Calculated properties

Co3C2Se2O10 (C2/m), nickel-on-cobalt substitution (Ni_{Co}) (site 1 of 2), 1 of 6 replaced / PBEsol+DMFT / maximum dynamically screened moment of a d shell in the paramagnetic state 2.885 μ_B / max. instantaneous d moment 2.906 μ_B
ordered ZrTa0.5Nb0.5Te4 (P-3m1), selenium-on-tellurium substitution (Se_{Te}) (site 1 of 4), 1 of 24 replaced / vdW-DF-C09 / density of states within about 0.4 eV of the Fermi energy 0.523 states/eV per atom
triclinic bismuth tantalate, cadmium-on-bismuth substitution (Cd_{Bi}) (site 1 of 2), 1 of 4 replaced / LDA (remark: doubtful) / net μ_spin per cell 0.452 μ_B / maximum local spin moment 0.069 μ_B
ordered Hf0.75Ti0.25O2 (P-43m), neutral hafnium interstitial (Hf_{i}), 24-atom simulation cell, with respect to the elemental phases / HSE06 (remark: doubtful: two programs disagree under PBEsol) / energy of formation 4.1 eV
Hf4FeCu3 (Pmmm), Cd substituting for Cu (next to 4 Cu, 2 Fe and 8 Hf), 1 in 12 / PET-MAD-S 1.6 (machine-learned potential) / substitution energy 1.1 eV
lead dioxide (PbO2) (I4/m), (100) facet, 11.2 Å thick / vdW-DF / conduction band minimum below the vacuum level 7.1 eV
Sc10In3Sb3 (scandium indium antimonide) (P-62m), titanium-on-scandium substitution (Ti_{Sc}) (next to 3 In, 3 Sb and 2 Sc), 1 of 20 replaced / HSE06 / density of states within about 0.4 eV of the Fermi energy 0.456 states/eV per atom / spin polarisation of the electronic states near the Fermi level 4.51 % / net μ_spin per cell 4.265 μ_B / maximum local spin moment 1.415 μ_B
TaWS3Te (P1), neutral tellurium-on-tantalum antisite defect (Te_{Ta}) (6-fold site), 24-atom simulation cell, with respect to the elemental phases / rVV10 / energy of formation 5.7 eV
Zn2In2O5 (R3m), (11-20) surface, 5.2 Å film / HSE06 / calculated minimum vertical band gap 2.261 eV
Mg-Ta-Fe compound MgTa3Fe8 (P3m1), neutral tantalum vacancy (V_{Ta}) (next to 12 Fe and 4 Ta), calculated in a cell of 36 atoms / r2SCAN / average outward breathing displacement of the defect's nearest neighbours -0.033 angstrom / max. displacement of host atoms 0.138 angstrom
Au-Ag-In compound Au3Ag4In2 (C2/m), (100) facet, 8.8 Å thick / HSEsol+SOC / calculated bandgap energy 0.0 eV
(11-20) YTlGeBr6 surface (P312), 7.2 Å thick / LDA (remark: doubtful: it includes the strain energy of another functional's geometry) / surface energy γ 0.2 J m⁻²
La4SiAs2Se (P2/m), phosphorus-on-silicon substitution (P_{Si}), x_P = 12.5% / r2SCAN (remark: doubtful: the average over energy may be far from the value at the Fermi level itself, and can even change the other way) / density of states within about 0.4 eV of the Fermi energy 0.225 states/eV per atom
SrCaIr3Rh (R3m) / PET-MAD-S 1.6 (machine-learned potential) / shear sound speed (polycrystalline) 2.101 km s⁻¹ / θD from the mean sound velocity 266.1 K
Mg-La compound MgLa2 (P4/mmm), (110) facet, 10.6 Å thick / PET-OMat-S (machine-learned potential) / surface energy γ 0.6 J m⁻²
(100) NaHgPS4 surface (I-4), 9.5 Å thick / PBEsol / ⟨dNN⟩ 2.193 angstrom / film thickness t from the outermost nuclear positions 8.534 angstrom / minimum interatomic distance 1.975 angstrom
Sc-Ti compound ScTi3 (Cmcm), (001) facet, 7.0 Å thick / LDA / density of states within about 0.2 eV of the Fermi energy 1.932 states/eV per atom
ordered In0.5Ga0.5As0.5Sb0.5 (P222_1), bismuth-on-antimony substitution (Bi_{Sb}), 1 of 8 replaced / SevenNet-0 (machine-learned potential) / substitution energy 0.4 eV
Sc5Si3 (scandium silicide) (I4/mcm), (101) facet, 4.8 Å thick / HSE06 / calculated bandgap energy 0.0 eV [observed: bulk Sc5Si3 (P63/mcm): band gap = 0 eV (metallic, no gap)]
ordered Cs2Ba0.5Ca0.5Cl2I0.5Br1.5 (Amm2) / r2SCAN / volume 43 Å3/atom
TiSnS3Se (Imm2), arsenic-on-selenium substitution (As_{Se}), 1 of 6 replaced / r2SCAN / a 6.852 angstrom / b 7.665 angstrom / unit-cell parameter c 10.61 angstrom / average distance from the impurity site to the 4 nearest atoms 2.704 angstrom / relative change in mean atomic volume 1.097 %
LuCl2Br (C2/m) / r2SCAN+D3(BJ) / electron effective mass 0.91 m_0
(100) ordered In0.6Ga0.4As0.2Sb0.8 surface (Imm2), 8.9 Å thick / LDA / ionization energy 4.7 eV
Ta-V-W compound TaV2W3 (P4/mmm), (110) facet, 8.8 Å thick / HSE06 / calculated bandgap energy 0.0 eV